Computed values

We ran r²SCAN+rVV10 on Sb2S3 (antimony(III) sulfide) (P2_1/c) (at 300 kelvin) and found that its 100 × F_cubic/F_harmonic at classical thermal displacements is 18, its percent of heat-carrying phonon scattering due to four-phonon processes is 10 and its percentage of lattice thermal conductivity from wave-like tunnelling is 7.
We ran r²SCAN+U on Mn5O8 (C2/m) (at 300 kelvin) and found that its 100 × F_cubic/F_harmonic at classical thermal displacements is 14, its percent of heat-carrying phonon scattering due to four-phonon processes is 5 and its percentage of lattice thermal conductivity from wave-like tunnelling is 2.
We ran r²SCAN on CaLiAs (Pnma) (at 600 kelvin) and found that its 100 × F_cubic/F_harmonic at classical thermal displacements is 25, its percent of heat-carrying phonon scattering due to four-phonon processes is 18 and its percentage of lattice thermal conductivity from wave-like tunnelling is 9.
When CuPt-ordered GaInP2 (at 600 kelvin) is calculated with r²SCAN, the 100 × F_cubic/F_harmonic at classical thermal displacements is 23, the percent of heat-carrying phonon scattering due to four-phonon processes is 31 and the percentage of lattice thermal conductivity from wave-like tunnelling is 0.00.
When AlSbO4 (aluminium antimonate) (I4_1md) (at 300 kelvin) is calculated with r²SCAN, the 100 × F_cubic/F_harmonic at classical thermal displacements is 11, the percent of heat-carrying phonon scattering due to four-phonon processes is 2 and the percentage of lattice thermal conductivity from wave-like tunnelling is 2.
We ran r²SCAN on ZrSi2 (zirconium disilicide) (Cmcm) (at 600 kelvin) and found that its 100 × F_cubic/F_harmonic at classical thermal displacements is 20, its percent of heat-carrying phonon scattering due to four-phonon processes is 11 and its percentage of lattice thermal conductivity from wave-like tunnelling is 2.
When GaInZn3O6 (R3m) (at 300 kelvin) is calculated with r²SCAN, the 100 × F_cubic/F_harmonic at classical thermal displacements is 19, the percent of heat-carrying phonon scattering due to four-phonon processes is 7 and the percentage of lattice thermal conductivity from wave-like tunnelling is 1.
We ran r²SCAN on ZnPt3O6 (Cmmm) (at 600 K) and found that its 100 × F_cubic/F_harmonic at classical thermal displacements is 17, its percent of heat-carrying phonon scattering due to four-phonon processes is 17 and its percentage of lattice thermal conductivity from wave-like tunnelling is 4.
We ran r²SCAN on RbCuO2 (Cmcm) (at 300 K) and found that its 100 × F_cubic/F_harmonic at classical thermal displacements is 17, its percent of heat-carrying phonon scattering due to four-phonon processes is 18 and its percentage of lattice thermal conductivity from wave-like tunnelling is 5.
When ZrHf3O8 (I-42m) (at 300 kelvin) is calculated with r²SCAN, the 100 × F_cubic/F_harmonic at classical thermal displacements is 12, the percent of heat-carrying phonon scattering due to four-phonon processes is 16 and the percentage of lattice thermal conductivity from wave-like tunnelling is 26.
When Ru3Nb2Ge2 (R3m) (at 300 kelvin) is calculated with r²SCAN, the 100 × F_cubic/F_harmonic at classical thermal displacements is 12, the percent of heat-carrying phonon scattering due to four-phonon processes is 5 and the percentage of lattice thermal conductivity from wave-like tunnelling is 1.
When Sn2ZnCdSb4 (I-4) (at 600 kelvin) is calculated with r²SCAN+rVV10, the 100 × F_cubic/F_harmonic at classical thermal displacements is 27, the percent of heat-carrying phonon scattering due to four-phonon processes is 30 and the percentage of lattice thermal conductivity from wave-like tunnelling is 4.